Simulation summary

formula  space group  case  theory  result
Ge15Si  Pm  neutral Ge vacancy (site 1 of 15), 32-atom cell  PBEsol  mean outward shift of the defect site's first shell of neighbours -0.347 Å; largest shift of a host atom 0.447 Å
LiAlF4  P-43m  -  HSE06@PBE  calculated smallest direct gap 9.634 eV
BP (boron phosphide)  I-4m2  As_P defect, 1-in-16 doping, with +1.6% equibiaxial strain parallel to (001)  PBE+D3  substitution energy 0.82 eV
Ga2TeSe  P6_3mc  2D sheet, thickness 1 layer  r2SCAN+D3(BJ)  cleavage energy 0.26 J/m²